SOGGA predicts that BaSrCd2 (R3m) has a formation energy of -0.20 eV per atom.
GGA-PBEsol gives Cr2V5Hf (I4/mmm) a formation energy of 0.15 eV per atom.
MACE-MPA-0 (machine-learned potential) predicts that CoInS2 (P63/mmc) has a formation energy of -0.29 eV per atom.
SevenNet-l3i5 (machine-learned potential) gives YSH (P-6m2) a formation energy of -1.54 eV per atom.
PET-OMat-S (machine-learned potential) gives MnFeB8 (P2/m) a formation energy of -0.22 eV per atom.
PET-OMat-S (machine-learned potential) gives C11b Pd2Hf a formation energy of -0.83 eV per atom.
HSE predicts that Zn7Pt (Fm-3m) (remark: doubtful: it includes the strain energy of another functional's geometry) has a formation energy of -0.19 eV per atom.
GGA-PBEsol gives Ni2Pt2CoCu3 (Pmmm) a formation energy of -0.03 eV per atom.
PET-OMat-S (machine-learned potential) predicts that Al6YBN8 (P3m1) has a formation energy of -1.20 eV per atom.
GGA-PBEsol predicts that LaAsO4 (lanthanum arsenate) (I41/a) has a formation energy of -2.39 eV per atom. Experiment gives LaAsO4 (P21/c) a formation enthalpy of -1556.9 kJ/mol, or -2.6894 eV/atom (298 K).
r²SCAN predicts that PbAl4Pt (P4/mmm) has a formation energy of -0.33 eV per atom.
HSE predicts that Ga2YAg3Se6 (I-4) has a formation energy of -0.79 eV per atom.
GGA-PBEsol gives Sn3SiO (Cmcm) a formation energy of -0.20 eV per atom.
r²SCAN gives Al3RuCo4 (P4mm) (remark: doubtful) a formation energy of -0.28 eV per atom.
optB88-vdW gives AlGaZnSe2TeS (P1) (remark: doubtful: it includes the strain energy of another functional's geometry) a formation energy of -0.74 eV per atom.
r2SCAN+SOC gives InPt2Y2 (P4/mbm) a formation energy of -1.17 eV per atom.
GGA-PBEsol gives SrSe2 (C2/c) a formation energy of -1.35 eV per atom.
SevenNet-l3i5 (machine-learned potential) predicts that BiCdBaH (P4/nmm) has a formation energy of -0.54 eV per atom.
DFT-LDA gives HfTaMo2Ge2 (P4mm) a formation energy of -0.33 eV per atom.
GGA-PBEsol predicts that CsGeSbBr6 (P312) has a formation energy of -1.02 eV per atom.
HSE predicts that ordered In0.6Ga0.4P (I-4m2) (remark: doubtful: it includes the strain energy of another functional's geometry) has a formation energy of -0.37 eV per atom.
HSE gives Cs2CuAsCl6 (Fm-3m) a formation energy of -1.25 eV per atom.
r²SCAN gives Co3Ge2 (P4/mmm) a formation energy of 0.06 eV per atom.
r2SCAN+SOC predicts that Y3Ga2Al2N7 (R3m) (remark: doubtful: it includes the strain energy of another functional's geometry) has a formation energy of -1.08 eV per atom.
PET-OMat-S (machine-learned potential) predicts that SnNi2Cu (P4/mmm) has a formation energy of -0.12 eV per atom.
rev-vdW-DF2 predicts that Ge2SnSe2Te2 (C2/m) has a formation energy of -0.07 eV per atom.
GGA-PBEsol predicts that FeCoPt2 (P4/mmm) has a formation energy of -0.17 eV per atom.
PET-OMat-S (machine-learned potential) gives Cr2Pt3Cu (P4/mmm) a formation energy of -0.20 eV per atom.
OFR2 gives FeRhMnHf (F-43m) a formation energy of -0.33 eV per atom.
r²SCAN predicts that Ga2HfFeMn (I-4m2) has a formation energy of -0.24 eV per atom.
revTPSS predicts that ordered PbAgBiSe1.5S1.5 (Pm) (remark: doubtful: it includes the strain energy of another functional's geometry) has a formation energy of -0.33 eV per atom.
HSE gives Cu3SbTe4 (I-42m) (remark: doubtful: it includes the strain energy of another functional's geometry) a formation energy of -0.16 eV per atom.